Calculations on the D023-ZrGa3(100) surface (#139) (thickness t = 10.0 Å) with DFT (r2SCAN) (remark: doubtful: it includes the strain energy of another functional's geometry) yield a surface energy of 1.41 J/m².
Calculations on the Cs2YAgF6(110) surface (#225) (thickness t = 6.6 Å) with rev-vdW-DF2 (remark: doubtful: it includes the strain energy of another functional's geometry) yield a surface energy of 0.37 J/m².
Calculations on the (11-20) surface of Cd4ZnTe5 (R3m) (4.5 Å film) with optB88-vdW (remark: doubtful: it includes the strain energy of another functional's geometry) yield a surface energy of 0.28 J/m².
Calculations on the IrPdGe(100) surface (#129) (thickness t = 7.8 Å) with DFT-PBEsol (remark: doubtful: it includes the strain energy of another functional's geometry) yield a surface energy of 1.61 J/m².
With DFT-PBEsol, we obtain for the B19 TiAu(110) surface (#51) (thickness t = 6.1 Å) a surface energy of 1.84 J/m².
With DFT (r2SCAN), we obtain for the CaCdGeP2(11-20) surface (#186) (thickness t = 7.9 Å) (remark: doubtful: it includes the strain energy of another functional's geometry) a surface energy of 0.70 J/m².
With CHGNet 0.3.0 (machine-learned potential), we obtain for the ordered MnSi0.5Ge0.5(100) surface (#4) (thickness t = 13.8 Å) a surface energy of 0.82 J/m².
Calculations on the ordered Ga0.4Al0.6Sb(100) surface (#44) (thickness t = 6.5 Å) with DFT-PBEsol yield a surface energy of 0.64 J/m².
With SevenNet-l3i5 (machine-learned potential), we obtain for the (11-20) surface of KNaF2 (R-3m) (8.7 Å film) a surface energy of 0.42 J/m².
With PET-OMat-S (machine-learned potential), we obtain for the Ga3Al2P2As3(11-20) surface (#160) (thickness t = 6.0 Å) a surface energy of 0.70 J/m².
Calculations on the Sc2InN3(010) surface (#71) (thickness t = 9.2 Å) with DFT-PBEsol (remark: doubtful: it includes the strain energy of another functional's geometry) yield a surface energy of 1.13 J/m².
With DFT (r2SCAN), we obtain for the TiNbGe4(010) surface (#38) (thickness t = 3.7 Å) (remark: doubtful: it includes the strain energy of another functional's geometry) a surface energy of 1.56 J/m².
With DFT (r2SCAN), we obtain for the (11-20) surface of In4GaP5 (R3m) (8.2 Å film) a surface energy of 0.69 J/m².
Calculations on the (100) surface of ScCo2Si2 (I4/mmm) (7.5 Å film) with DFT-PBE (remark: doubtful: it includes the strain energy of another functional's geometry) yield a surface energy of 2.27 J/m².
Calculations on the wurtzite gallium phosphide(11-20) surface (thickness t = 7.8 Å) with DFT-PBE yield a surface energy of 0.65 J/m². Experiment gives GaP (zinc-blende, F-43m) a surface energy of 1.9 J/m² ((110) face).
Calculations on the gallium bismuthide(001) surface (#129) (thickness t = 9.4 Å) with DFT-PBE (remark: doubtful: it includes the strain energy of another functional's geometry) yield a surface energy of 0.12 J/m².